{"compound": "Y₁₂Ni₆Te", "space_group": "Im-3", "method": "r²SCAN", "plasma frequency [eV]": 1.41, "rms Fermi velocity [×10⁵ m/s]": 1.38, "resistivity times mean free path [×10⁻¹⁶ Ω m²]": 37.7}
{"compound": "Y₃Sc₂Mg₂", "space_group": "Cmmm", "method": "r²SCAN", "plasma frequency [eV]": 1.79, "rms Fermi velocity [×10⁵ m/s]": 2.23, "resistivity times mean free path [×10⁻¹⁶ Ω m²]": 40.4, "lowest plasma frequency [eV]": 1.02, "highest plasma frequency [eV]": 2.65, "resistivity times mean free path along best axis [×10⁻¹⁶ Ω m²]": 21.3}
{"compound": "AgAu₄Al", "space_group": "Cmmm", "method": "r²SCAN", "plasma frequency [eV]": 6.83, "rms Fermi velocity [×10⁵ m/s]": 10.5, "resistivity times mean free path [×10⁻¹⁶ Ω m²]": 11.5, "lowest plasma frequency [eV]": 6.57, "highest plasma frequency [eV]": 6.98, "resistivity times mean free path along best axis [×10⁻¹⁶ Ω m²]": 10.9}
{"compound": "Y6Rh5Ir", "space_group": "Cmmm", "method": "r²SCAN", "plasma frequency [eV]": 3.92, "rms Fermi velocity [×10⁵ m/s]": 5.20, "resistivity times mean free path [×10⁻¹⁶ Ω m²]": 18.5, "lowest plasma frequency [eV]": 3.69, "highest plasma frequency [eV]": 4.07, "resistivity times mean free path along best axis [×10⁻¹⁶ Ω m²]": 17.4}
{"compound": "ordered Ni₃Sn₀.₇₅Si₀.₂₅", "space_group": "P4/mmm", "method": "r²SCAN", "plasma frequency [eV]": 1.78, "rms Fermi velocity [×10⁵ m/s]": 1.97, "resistivity times mean free path [×10⁻¹⁶ Ω m²]": 37.0, "lowest plasma frequency [eV]": 1.44, "highest plasma frequency [eV]": 1.93, "resistivity times mean free path along best axis [×10⁻¹⁶ Ω m²]": 30.2}
{"compound": "LaRh₃In₂", "space_group": "P6/mmm", "method": "r²SCAN", "plasma frequency [eV]": 4.78, "rms Fermi velocity [×10⁵ m/s]": 5.60, "resistivity times mean free path [×10⁻¹⁶ Ω m²]": 13.4, "lowest plasma frequency [eV]": 3.66, "highest plasma frequency [eV]": 6.46, "resistivity times mean free path along best axis [×10⁻¹⁶ Ω m²]": 7.83}
{"compound": "ZrFe₄Zn₈", "space_group": "I4/mmm", "method": "r²SCAN", "plasma frequency [eV]": 2.97, "rms Fermi velocity [×10⁵ m/s]": 2.73, "resistivity times mean free path [×10⁻¹⁶ Ω m²]": 16.2, "lowest plasma frequency [eV]": 2.95, "highest plasma frequency [eV]": 3.00, "resistivity times mean free path along best axis [×10⁻¹⁶ Ω m²]": 15.2}
{"compound": "Hf₄TaFe₅", "space_group": "P4/mmm", "method": "r²SCAN", "plasma frequency [eV]": 3.28, "rms Fermi velocity [×10⁵ m/s]": 3.89, "resistivity times mean free path [×10⁻¹⁶ Ω m²]": 19.1, "lowest plasma frequency [eV]": 3.25, "highest plasma frequency [eV]": 3.34, "resistivity times mean free path along best axis [×10⁻¹⁶ Ω m²]": 18.5}